DFT results

Calculations on a Cl-for-O substitution in tetragonal tin oxide (Sn3O4) (space group No. 135) (at (0.33, 0.83, 0.25), Wyckoff 8g, synthesis conditions most conducive to this defect) with r2SCAN with HSE06 band edges (remark: further charges may be stable) yield a formation energy with Fermi level at valence band top (charge +1) of 0.24 eV, a formation energy with Fermi level at valence band top (charge 0) of 2.19 eV and a formation energy with Fermi level at valence band top (charge -1) of 3.73 eV.